First-principles data

Task: estimate the MACE-MPA-0 (machine-learned potential) result for LaPdSi (space group P2<sub>1</sub>3, #198).
Answer: formation energy from the elements -0.91 eV/atom

Task: estimate the r²SCAN+rVV10 result for MnRhNiGa (space group F-43m, #216) (remark: doubtful: it includes the strain energy of another functional's geometry).
Answer: formation energy from the elements -0.55 eV/atom

Task: estimate the LAK result for Sc<sub>6</sub>CuTeSe (space group P-6, #174) (remark: doubtful: it includes the strain energy of another functional's geometry).
Answer: formation energy from the elements -0.63 eV/atom

Q: What does HSE give for TaNb<sub>6</sub>C<sub>2</sub>N<sub>5</sub> (space group P-6m2, #187)?
A: The formation energy from the elements is -1.01 eV/atom.

Q: What does GGA-PBEsol give for CsRb<sub>2</sub>Ag<sub>3</sub>Sb<sub>2</sub> (space group R-3m, #166)?
A: The formation energy from the elements is -0.32 eV/atom.

Q: What does GGA-PBEsol give for IrCo<sub>3</sub>Ni<sub>2</sub> (space group P3m1, #156)?
A: The formation energy from the elements is 0.07 eV/atom.

Task: estimate the r²SCAN result for In2Ga3PSb4 (space group R3m).
Answer: formation energy from the elements -0.20 eV/atom

Q: What does HSE06+D3(BJ) give for Sb<sub>2</sub>Te<sub>2</sub>Se<sub>3</sub> (space group C2/m, #12)?
A: The formation energy from the elements is -0.02 eV/atom.

Task: estimate the MACE-MPA-0 (machine-learned potential) result for MnAgIn<sub>2</sub>Se<sub>2</sub>S<sub>2</sub> (space group Fmm2, #42).
Answer: formation energy from the elements -0.44 eV/atom

Q: What does HSE give for Sc<sub>2</sub>Pd<sub>2</sub>Ag (space group P4/mbm, #127) (remark: doubtful: it includes the strain energy of another functional's geometry)?
A: The formation energy from the elements is -0.82 eV/atom.

Q: What does LDA give for Sn5S8Se2 (space group C2/m) (remark: doubtful: it includes the strain energy of another functional's geometry)?
A: The formation energy from the elements is -0.45 eV/atom.

Q: What does optB86b-vdW give for FeMn<sub>2</sub>Pd<sub>2</sub>Ni<sub>3</sub> (space group P2/m, #10) (remark: not the ground state; doubtful: it includes the strain energy of another functional's geometry)?
A: The formation energy from the elements is 0.03 eV/atom.

Q: What does r²SCAN give for Cu2Sb2Se5 (space group C2/m) (remark: doubtful: it includes the strain energy of another functional's geometry)?
A: The formation energy from the elements is -0.17 eV/atom.

Task: estimate the r²SCAN result for VCu<sub>8</sub> (space group I4/mmm, #139) (remark: not the ground state).
Answer: formation energy from the elements 0.08 eV/atom

Task: estimate the GGA-PBEsol result for GaAl4InP3Sb3 (space group Pm).
Answer: formation energy from the elements -0.25 eV/atom

Task: estimate the PET-OMAD-S+D3(BJ) (machine-learned potential) result for a 2D slab of ZrPtSSe<sub>3</sub> (space group Pm, #6) (1 layer).
Answer: formation energy from the elements -0.67 eV/atom

Task: estimate the GGA-PBEsol result for TaNbMoMn (space group F-43m, #216).
Answer: formation energy from the elements -0.14 eV/atom

Task: estimate the HSE result for Zr2SbP (space group P63/mmc) (remark: doubtful: it includes the strain energy of another functional's geometry).
Answer: formation energy from the elements -1.32 eV/atom

Task: estimate the MACE-MPA-0 (machine-learned potential) result for Mg8Ga (space group I4/mmm).
Answer: formation energy from the elements -0.02 eV/atom

Q: What does r²SCAN give for Hf<sub>4</sub>GePN<sub>2</sub> (space group P-6m2, #187)?
A: The formation energy from the elements is -1.37 eV/atom.

Q: What does r²SCAN give for Mg<sub>2</sub>Al<sub>3</sub>GaTe<sub>8</sub> (space group C2, #5)?
A: The formation energy from the elements is -0.68 eV/atom.

Task: estimate the PET-OMAD-S (machine-learned potential) result for BaAu2GaAl (space group I-4m2).
Answer: formation energy from the elements -0.58 eV/atom

Task: estimate the r²SCAN result for a 2D slab of SiBiTe<sub>3</sub> (space group R-3, #148) (1 layer) (remark: doubtful: it includes the strain energy of another functional's geometry).
Answer: formation energy from the elements -0.21 eV/atom

Q: What does SevenNet-l3i5 (machine-learned potential) give for V<sub>6</sub>Ga<sub>2</sub>C (space group I4/mmm, #139) (remark: doubtful: it relaxed to a cell whose proportions differ from the given one's by over 8%)?
A: The formation energy from the elements is -0.29 eV/atom.

Q: What does MACE-MPA-0 (machine-learned potential) give for Ta<sub>8</sub>Co<sub>3</sub>NiAl<sub>12</sub> (space group R-3m, #166)?
A: The formation energy from the elements is -0.42 eV/atom.

Q: What does r²SCAN give for AgPd4Sn (space group F-43m)?
A: The formation energy from the elements is -0.06 eV/atom.

Task: estimate the HSE result for NbVRu<sub>2</sub> (space group P4/mmm, #123) (remark: doubtful: it includes the strain energy of another functional's geometry).
Answer: formation energy from the elements -0.41 eV/atom

Task: estimate the GGA-PBEsol result for Al6PAs5 (space group R3).
Answer: formation energy from the elements -0.45 eV/atom

Q: What does HSE give for La<sub>8</sub>N<sub>2</sub>P<sub>4</sub>BiSb (space group Amm2, #38) (remark: doubtful: it includes the strain energy of another functional's geometry)?
A: The formation energy from the elements is -1.57 eV/atom.

Q: What does r²SCAN give for Rb<sub>2</sub>AgTaS<sub>4</sub> (space group Fddd, #70)?
A: The formation energy from the elements is -1.25 eV/atom.

Task: estimate the GGA-PBEsol result for ZrTiPd (space group P4/mmm, #123).
Answer: formation energy from the elements -0.46 eV/atom

Q: What does HSE give for Ta<sub>2</sub>Mo<sub>2</sub>CN (space group P-3m1, #164) (remark: doubtful: it includes the strain energy of another functional's geometry)?
A: The formation energy from the elements is -0.40 eV/atom.